Within evGW@r2SCAN, ordered GeSe0.75Te0.25 in Pm, No. 6 is found to have a calculated smallest direct gap of 1.282 eV.

In the lab, La2O3 (C-form, Ia-3) shows an optical gap of 5.6 eV (film, onset of strong absorption, UV absorption edge). hexagonal lanthana (-2% biaxial strain in the (11-20) plane) was studied in DFT (LDA), where its calculated smallest direct gap equals 3.839 eV.

SrAsP2 in P-1 was studied in B1WC, where its calculated smallest direct gap equals 1.653 eV.

Experiment gives Y3Al5O12 (Ia-3d) a band gap of 6.5 eV. Within hybrid DFT (HSE06), Y3Al5O12 garnet is found to have a calculated smallest direct gap of 6.274 eV.

C10H10Fe in P21/c (at 2 GPa) was studied in TASK, where its calculated smallest direct gap equals 3.286 eV.

Within PBEsol+D3(BJ), C7H9NO2S in P1, No. 1 (at 2 GPa) is found to have a calculated smallest direct gap of 3.942 eV.

CF4 (tetrafluoromethane) in C2/c, No. 15 (at 4 GPa) was studied in DFT (LDA), where its calculated smallest direct gap equals 10.19 eV.

Within hybrid DFT (HSE06), Ag4AlGa3Te8 in C2, No. 5 is found to have a calculated smallest direct gap of 1.346 eV and a hole effective mass (harmonic mean over directions) of 0.236 m0.